{"compound": "beta-MoSi2", "method": "r2SCAN", "ρ_calc [g cm⁻³]": 6.33, "signed distance to the hull of all other phases (positive above) [meV/atom]": 30, "cohesive energy [eV atom⁻¹]": 5.43, "lab value": "density = 6.32 g/cm³ (β, CrSi2 type)"}
{"compound": "orthorhombic MoCoSi", "space_group": "#62", "method": "PBEsol, Reuss's bound at 300 K", "Reuss-averaged bulk modulus at room temperature (PBEsol) [GPa]": 253.9}
{"compound": "L12 MgPt3", "method": "r2SCAN", "theoretical E_gap [eV]": 0.00}
{"compound": "orthorhombic NdOSe", "space_group": "#64", "method": "r²SCAN+rVV10", "ρ_calc [g cm⁻³]": 6.71, "signed distance to the hull of all other phases (positive above) [meV/atom]": 32}
{"compound": "orthorhombic Ta2Ru3Pd3", "space_group": "#47", "method": "isotropic Eliashberg theory in PBEsol, with spin-orbit coupling", "T_c obtained from the isotropic Eliashberg equations with spin–orbit coupling (SOC) [K]": 0.0}
{"compound": "tetragonal ThOTe", "space_group": "#129", "system": "temperature: 300, grain: 20, mass of: Te, mass: 32.0", "method": "Boltzmann equation in the hybrid HSE06+D3, with Te's mass set to 32", "remark": "relaxed again to a c axis 17% shorter than its try's", "direction-averaged κ_L (20 nm grains, 300 K, HSE06 phonon BTE, one element's mass modified) [W/(m·K)]": 2.98}
{"compound": "monoclinic Ag2HgGeTeSe3", "space_group": "#8", "method": "HSE06 with spin-orbit coupling", "theoretical E_gap [eV]": 0.32}
{"compound": "hexagonal InTe", "space_group": "#194", "method": "r²SCAN+rVV10", "ρ_calc [g cm⁻³]": 5.60, "signed distance to the hull of all other phases (positive above) [meV/atom]": -40, "cohesive energy [eV atom⁻¹]": 3.01, "lab value": "InTe (tetragonal, I4/mcm): density = 6.29 g/cm³"}
{"compound": "triclinic Zr3SnO8", "space_group": "#1", "system": "temperature: 300", "method": "Boltzmann equation in r²SCAN", "isotropic average of the lattice thermal conductivity at room temperature at the r2SCAN level [W/(m·K)]": 6.77, "lattice thermal conductivity along the least conductive direction at room temperature (BTE, r2SCAN) [W/(m·K)]": 6.11, "anisotropy factor κ_lat(max)/κ_lat(min) at room temperature from the BTE with the r2SCAN meta-GGA": 1.24, "mean fractional phonon linewidth at room temperature from r²SCAN Boltzmann transport calculations [%]": 1.81, "r2SCAN BTE coherent share of κ_lat at room temperature [%]": 6.14}
{"compound": "HfGe2", "space_group": "Cmcm", "system": "gap: HSE06", "method": "r²SCAN, with independent particles", "thickness giving an optical density (OD) of 3 at a wavelength of 193 nm [nm]": 37, "real part of the film's complex refractive index at 193 nm": 1.50, "film extinction coefficient at 193 nm": 2.90}
{"compound": "monoclinic La2GaGe2", "space_group": "#12", "method": "r²SCAN+rVV10", "bulk elastic modulus [GPa]": 68}
{"compound": "monoclinic Bi5Cu4S10", "space_group": "#12", "method": "r2SCAN", "bulk elastic modulus [GPa]": 49}
{"compound": "orthorhombic Ni2Rh", "space_group": "#71", "method": "phonons alone in PBEsol, with the spins held in order, at 300 K", "electronic mean free path ℓ (300 K, phonon scattering only) [nm]": 20.8, "resistivity due to electron-phonon scattering at room temperature [uOhm cm]": 6.10}
{"compound": "trigonal Pb2La4ICl2", "space_group": "#164", "method": "rev-vdW-DF2", "formation energy from the elements [eV atom⁻¹]": -1.31}
{"compound": "cubic LaYPd4", "space_group": "#216", "method": "r2SCAN", "ρ_calc [g cm⁻³]": 9.34, "signed distance to the hull of all other phases (positive above) [meV/atom]": 96, "cohesive energy [eV atom⁻¹]": 4.87, "N(E_F) [per eV per atom]": 0.26}
{"compound": "cubic ZrRh2Cu", "space_group": "#225", "method": "r2SCAN", "formation energy from the elements [eV atom⁻¹]": -0.57}